Computed values

amorphous Si2N2O with 1.7 NH2, 3.4 OH and 3.4 NH per nm², reaction N-H* + Si3H8 → N-SiH(SiH3)2* + H2, 1.18 nm² cell by r2SCAN+rVV10 (remark: one patch of a glass that a learned potential made; the slab has a lower form) → lower limit of the transition-state imaginary frequency 63 cm-1
α-quartz SiO2, tin-vacancy pair (Sn_Si–v_O), charge -1, spin 1/2, about C1 symmetry, nucleus: Sn with 3 O at 2.02 to 2.04 Å, part of the defect and with the most spin by PBEsol on HSE06 geometries (remark: the isotropic part lacks core polarization) → isotropic component of the tin-119 hyperfine tensor -7900 MHz, ¹¹⁹Sn dipolar hyperfine coupling T (A∥ = a_iso + 2T) -184 MHz